DFT results

1. amorphous SiO2 surface bearing 4.1 OH groups per nm², Hf(NO3)4 adsorbed, surface cell area 1.45 nm²: optB88-vdW//r2SCAN+rVV10 (remark: not checked against measurements; one patch of a glass that a learned potential made; the slab has a lower form) adsorption energy for molecular (undissociated) adsorption, negative if favourable -1.70 eV
2. bare Ru(0001), tetrakis(dimethylamido)hafnium adsorbed on a full inhibitor layer of butylamine (bound by BuNH2 → C4H10N* + ½ H2; 2.5 per nm²), 1.57 nm² cell: r2SCAN+rVV10 (remark: not checked against measurements) adsorption energy for molecular (undissociated) adsorption, negative if favourable -1.00 eV
3. amorphous Si3N4 film surface with NH2 and NH site densities of 4.3 and 4.3 nm⁻², respectively, bis(ethylcyclopentadienyl)ruthenium adsorbed on a full inhibitor layer of acetylacetone (enol) (bound by Hacac + NH2* → C5H7O2* + NH3; 3.4 per nm²), surface cell area 1.16 nm²: r2SCAN+rVV10 (remark: not checked against measurements; one patch of a glass that a learned potential made; the slab has a lower form) adsorption energy for molecular (undissociated) adsorption, negative if favourable -0.77 eV
4. bare TiN(100) surface, bis(ethylcyclopentadienyl)ruthenium adsorbed on a full inhibitor layer of hexamethyldisilazane (bound by SiMe3(NHSiMe3) → Si2C6H18N* + ½ H2; 1.7 per nm²), less one molecule per cell,, surface cell area 1.78 nm²: optB88-vdW//r2SCAN+rVV10 (remark: not checked against measurements) adsorption energy for molecular (undissociated) adsorption, negative if favourable -1.51 eV